Computed values

According to r2SCAN+rVV10, Al2SeS2 in Cc has a magnetic moment of 0.0 μ_B/atom.

At the r2SCAN meta-GGA level, ScZrMnNi3 in R3m shows a magnetic moment of 0.5 μ_B/atom.

At the r2SCAN+U level, LaYTi2O6 in Pmc21 shows a magnetic moment of 0.0 μ_B/atom.

According to r2SCAN+rVV10, cubic antiperovskite Ca3SnO has a magnetic moment of 0.0 μ_B/atom.

According to r2SCAN+rVV10, TlI in Fm-3m has a magnetic moment of 0.0 μ_B/atom.

According to r2SCAN meta-GGA, Cs24Pr8InSb15O48 in P3m1 (remark: 4f moments left out) has a magnetic moment of 0.0 μ_B/atom.

At the r2SCAN+rVV10 level, Fe2Co2Al in R-3m shows a magnetic moment of 1.7 μ_B/atom.

According to r2SCANh, Y4C7 in P21/c has a magnetic moment of 0.0 μ_B/atom.